We ran DFT (r2SCAN) on CaThP2O8 [Pc, #7] and found that its enthalpy of formation is -3.21 eV/atom.